Calculated properties

formula & system & theory & remark & result \\
\hline
thermal ALD of CuAl on Al/Cu-terminated η2-CuAl(001) (axes b < c < a) from Cu(P(CH3)3)(acac), then Al(CH3)3, then H2 & doses: 10 Pa for 2 s then 100 Pa for 10 s then 100 Pa for 10 s, with 5 s purges, acac: acetylacetonate & a mean-field microkinetic model on RPBE//rev-vdW-DF2 (worse than guessing on published processes) & this model missed its lab check; growth from the precursor alone may be false; the model has no sink for the precursor's carbon, so any that stays limits growth; saturation is unsure, as dense layers rebuild the surface; no growth of CuAl, with solid Al2O3 favoured; that may be false, as this functional puts deposition too far uphill; the co-reactant alone keeps depositing its own metal & net growth per cycle (GPC) of Al at 300 °C 0.28 atoms/nm²; net growth per cycle (GPC) of Cu at 300 °C 0.00 atoms/nm² \\
thermal ALD of CuAl2 on Al/Cu-terminated θ-CuAl2(101) from Cu(dmap)2, then Al(CH3)2Cl, then H2 & doses: 10 Pa for 2 s then 100 Pa for 10 s then 100 Pa for 10 s, with 5 s purges, dmap: 1-dimethylamino-2-propoxide & a mean-field microkinetic model on rev-vdW-DF2 (worse than guessing on published processes) & this model missed its lab check; the precursor already loosens a ligand as it lands; the model has no sink for the precursor's carbon, so any that stays limits growth; saturation is unsure, as dense layers rebuild the surface; self-limited growth, off the film's composition, with solid Al2O3 favoured & net growth per cycle (GPC) of Al at 400 °C 0.85 atoms/nm²; net growth per cycle (GPC) of Cu at 400 °C 1.2 atoms/nm² \\